First-principles data

[DFT (r2SCAN)] 4H-SiC (space group P63mc), Hf on Si's site, 4H polytype, charge 0, on the Si site with 4 C at 1.88 to 1.89 Å, atom: C with 4 Si at 1.91 to 1.92 Å, 3.0 Å from the defect: net Bader charge on C in the ground state = -2.72 e, Bader charge difference Δq of C (defective minus pristine crystal) = 0.01 e
[r²SCAN on r²SCAN+rVV10 geometries] adsorbate-free Ru(0001), C atom (bonded to 3 H and Pt, and to Ru of the surface; one of 2 alike) of intact adsorbed Pt(MeCp)Me3, coverage 0.99 per nm² (remark: partly dissociated, with a bond stretched by over 18%; at best metastable, as a reacted form is lower): C Bader charge (ground state) = -0.20 e, atoms-in-molecules (AIM) charge on C with the core vacancy present and its charge counted = -1.08 e, Bader electrons gained by the adsorbate upon core-hole creation (overestimates the charge transfer) = 0.70, range of initial-state C 1s core-level shifts among like atoms (max − min) = 0.07 eV
[r²SCAN on r²SCAN+rVV10 geometries] bare amorphous InGaZnO4, C atom (in C4H10Al; bonded to 3 H and C; C-C 1.54 Å) of reacted AlEt3 (split into C4H10Al (on O) and C2H5 (on Ga)), coverage 0.86 per nm² (remark: one small patch, and a learned potential made the glass; other products may be lower): C Bader charge (ground state) = 0.02 e, atoms-in-molecules (AIM) charge on C with the core vacancy present and its charge counted = -1.10 e, Bader electrons gained by the adsorbate upon core-hole creation (overestimates the charge transfer) = 0.11
[r²SCAN on r²SCAN+rVV10 geometries] Ir(111)-(2×2) with 0.25 ML of O in fcc sites, C atom (in C5H5Ru; bonded to H, 2 C and Ru; one of 5 alike) of the adsorbed product of the step RuCp2 → Ru(C5H5)* + C5H5*, coverage 0.98 per nm² (remark: the product may have lower forms): C Bader charge (ground state) = -0.11 e, atoms-in-molecules (AIM) charge on C with the core vacancy present and its charge counted = -1.23 e, Bader electrons gained by the adsorbate upon core-hole creation (overestimates the charge transfer) = 0.87, range of initial-state C 1s core-level shifts among like atoms (max − min) = 0.21 eV